DFT results

Ta$_3$NbC$_2$ (space group Pm, #6) was studied in SCAN (remark: doubtful: it includes the strain energy of another functional's geometry), where its total energy with respect to the P2/m-ordered phase equals -1.084 meV atom⁻¹.